formula & space group & functional & remark & formation enthalpy [eV per atom] \\
\hline
Co$_4$FeNi$_3$ & R3m, no. 160 & GAM & doubtful: it includes the strain energy of another functional's geometry & 0.04 \\